First-principles data

amorphous HfO2 with 6.7 × 10¹⁴ F atoms/cm², reaction Ru(tmm)(CO)3 → Ru(tmm)(CO)2* + CO (Ru(tmm)(CO)3 = tricarbonyl(trimethylenemethane)ruthenium) at a full inhibitor layer of aniline (bound by aniline → aniline*; 3.3 per nm²), 1.19 nm² periodic slab model / r²SCAN+rVV10 (remark: not checked against measurements; one patch of a glass that a learned potential made; the slab has a lower form) / reaction energy to the adsorbed products, relative to the separated reactants: 1.34 eV / reaction energy to the fully separated products, referenced to the separated reactants: 1.50 eV